First-principles data

We ran r2SCAN+rVV10 with HSE06 band edges on a H vacancy (VH) in monoclinic C₆H₇NO₂S (Pc) (Wyckoff position 2a at (0.93, 0.14, 0.53), chemical potentials set by the host's decomposition phases) and found that its formation energy (E_F = E_g/2) is 2.25 eV. When pyrochlore Y₂Ru₂O₇ is calculated with r2SCAN, the ΔE_hull is 0.0 meV per atom, the cohesive energy per atom is 6.16 eV per atom and the volumetric mass density is 6.25 g cm⁻³. When the cubic NiGaCr₄Se₈(111) surface (F-43m) (outermost layer Ga, subsurface 4 Se, from the bulk band edges) is calculated with r2SCAN, the valence band maximum below the vacuum level is 6.0 eV. When P-site O (OP) in rhombohedral B₆P (R-3m) is calculated with r2SCAN with HSE06 band edges, the FWHM at 300 K of the luminescence from hole capture by a centre of charge -1 is 0.33 eV.